Computed values

According to ωB97M-V/SMD//B3LYP-D4 with no outer waters, aqueous [Ru(NH3)5(OH)]⁺ (octahedral, singlet) has a Wiberg bond index between Ru and coordinated ammonia of 0.35 and a Wiberg bond order of the Ru–hydroxide bond of 0.36. At the ωB97M-V/SMD//B3LYP-D4 with no outer waters level, aqueous-phase [Ru(NH3)2(H2O)4]3+ (spin-1/2 octahedral complex) shows a Wiberg bond index between Ru and coordinated ammonia of 0.50, a smallest Ru–O(water) Wiberg bond index (WBI) of 0.30 and a maximum Ru–OH₂ Wiberg bond index of 0.41.